DFT results

r2SCAN gives LaIrPdSn2 (P21/m) an atomic volume of 22.4 Å³/atom.

r2SCAN predicts that Ta5Ga2C3 (R-3m) has a plasma frequency ωp of 3.25 eV, an rms band velocity at the Fermi level of 5.13 ×10⁵ m/s, a ρλ of 26.9 ×10⁻¹⁶ Ω m², a lowest plasma frequency ωp of 1.57 eV, a maximum Drude plasma frequency of 3.82 eV and a product of resistivity and electron mean free path along the most favourable axis of 20.0 ×10⁻¹⁶ Ω m².

r2SCAN gives Sr2PtZn3 (Fmmm) a shortest Pt–Zn distance of 2.53 Å, a shortest Sr–Pt distance of 3.27 Å and a shortest Sr–Zn distance of 3.30 Å.

r²SCAN+rVV10 predicts that In2Sn5Bi2 (C2/m) has a plasma frequency ωp of 6.49 eV, an rms band velocity at the Fermi level of 10.1 ×10⁵ m/s, a ρλ of 12.7 ×10⁻¹⁶ Ω m², a lowest plasma frequency ωp of 5.28 eV, a maximum Drude plasma frequency of 7.44 eV and a product of resistivity and electron mean free path along the most favourable axis of 10.1 ×10⁻¹⁶ Ω m².

r2SCAN gives HfRuAl (P-62m) a reflectance at 450 nm of 48 %, a reflectance at 550 nm of 50 %, a reflectance at 633 nm of 48 % and a reflectance at 650 nm of 47 %.

r²SCAN+rVV10 predicts that BaSr5S6 (C2/m) has a bulk elastic modulus of 53 GPa.

r²SCAN+rVV10 gives Rb2KZnBr5 (I4/mcm) a mean Bader atomic volume of rubidium of 27.0 Å^3, a mean Bader atomic volume of potassium of 24.8 Å^3, a mean Bader atomic volume of zinc of 13.4 Å^3 and a mean Bader atomic volume of bromine of 41.3 Å^3.

r2SCAN predicts that Pd5Pt2Cu4 (C2/m) has an unscreened Drude plasma energy of 3.60 eV, a minimum Drude plasma frequency over polarization directions of 2.98 eV, a lowest plasmon energy of 23.53 eV, a plasmonic FOM (−Re ε/Im ε) at 633 nm of 0.66, a solar absorptance of an opaque sample of 30 % and a luminous transmittance T_lum for a 10 nm thin film of 24 %.

r2SCAN gives Sr2Fe2Si2C (C2/m) an atomic volume of 18.8 Å³/atom.

r2SCAN gives Ta5W5Mo2 (C2/m) a reflectance at 450 nm of 52 %, a reflectance at 550 nm of 53 %, a reflectance at 633 nm of 57 % and a reflectance at 650 nm of 58 %.

r2SCAN gives Hf5Al3N (P6_3/mcm) an unscreened Drude plasma energy of 2.72 eV, a minimum Drude plasma frequency over polarization directions of 2.06 eV, a lowest plasmon energy of 16.99 eV, a plasmonic FOM (−Re ε/Im ε) at 633 nm of 0.02, a solar absorptance of an opaque sample of 46 % and a luminous transmittance T_lum for a 10 nm thin film of 25 %.

r2SCAN gives Mg4NiGa (C2/c) a Bader partial charge averaged over Mg sites of 1.42 e, a Bader partial charge averaged over Ni sites of -2.84 e and a Bader partial charge averaged over Ga sites of -2.82 e.

r²SCAN+rVV10 predicts that CaPTe3 (P2_1/c) has a calculated minimum direct band gap of 1.52 eV and a calculated electronic band gap Eg with SOC included of 1.34 eV.

r²SCAN+U predicts that Ba3Co3(TeO6)(PO4)2 (P321) has a mh* along c of 23 m_e.

r2SCAN predicts that Sr5Si3 (I4/mcm) has a Bader partial charge averaged over Sr sites of 1.27 e and a Bader partial charge averaged over Si sites of -2.11 e.

r²SCAN+rVV10 predicts that PaSbSe4 (C2/m) has a valence-band density-of-states effective mass of 0.68 m_e, a valence band effective density of states Nv at 300 K of 1.4e+19 cm^-3 and an energy spacing of the two uppermost valence bands of 0.88 eV.